The etch reaction MgF2(s) + 2 CH3SH(g) → Mg(SCH3)2(g) + 2 HF(g) of solid MgF2 in P42/mnm was studied in r2SCAN+rVV10, where its energy change of the overall reaction per etched atom equals 5.79 eV. Within ωB97M-V//r2SCAN+rVV10, the reaction Al* + 3 F* + 2 N2H4(g) → Al vacancy + AlF3(N2H4)2(g) at a top Al atom (originally bonded to 5 F) on surface site with coordination number 5 on α-AlF3(01-12) (simulation cell with a 1.92 nm² cross-section parallel to the surface) (remark: not checked against measurements) is found to have an energy change of the overall reaction per etched atom of 2.61 eV. The reaction Cu* + Cl* + HBr(g) → Cu vacancy + CuBr(g) + HCl(g) at a top Cu atom (originally bonded to 3 Cl) on CuCl (110) (simulation cell with a 1.60 nm² cross-section parallel to the surface) was studied in ωB97M-V//r2SCAN+rVV10 (remark: r2SCAN+rVV10 missed its lab check on which materials etch; the whole slab distorted, so it may not be the real surface), where its energy change of the overall reaction per etched atom equals 2.50 eV. Within RPBE//r2SCAN+rVV10, the reaction In* + 3 F* + H2O(g) → In vacancy + InF2(OH)(g) + HF(g) at a top In atom (originally bonded to 3 O and 3 F) on fluorinated bixbyite In2O3(111), F areal density 3.4 × 10¹⁴ cm⁻² (simulation cell with a 1.78 nm² cross-section parallel to the surface) (remark: r2SCAN+rVV10 missed its lab check on which materials etch) is found to have an energy change of the overall reaction per etched atom of 4.12 eV. Within rev-vdW-DF2//r2SCAN+rVV10, the reaction Zn* + 2 F* + 2 THF(g) → Zn vacancy + ZnF2(THF)2(g) at a top Zn atom (originally bonded to 5 F) on ZnF2 (110) (simulation cell with a 1.65 nm² cross-section parallel to the surface) (remark: not checked against measurements) is found to have an energy change of the overall reaction per etched atom of 1.71 eV. The reaction Mg* + 2 HCl(g) + PEt3(g) → Mg vacancy holding 2 H + MgCl2(PEt3)(g) at a top Mg atom (originally bonded to 5 O) on bare MgO(100) (1.41 nm² cell) was studied in rev-vdW-DF2//r2SCAN+rVV10 (remark: not checked against measurements), where its energy change of the overall reaction per etched atom equals -0.13 eV. The etch reaction HfF4(s) + 2 H2O(g) → HfF2(OH)2(g) + 2 HF(g) of bulk HfF4 in C2/c was studied in RPBE//r2SCAN+rVV10 (remark: only r2SCAN+rVV10 has a lab check's verdict), where its energy change of the overall reaction per etched atom equals 1.60 eV. Within RPBE//r2SCAN+rVV10, the reaction Fe* + 2 HCl(g) + N2H4(g) → FeCl2(N2H4)(g) + H2(g) at the added Fe atom (originally bonded to 4 Fe) on Fe(110) with an adatom (1.44 nm² cell) (remark: not checked against measurements) is found to have an energy change of the overall reaction per etched atom of -1.14 eV.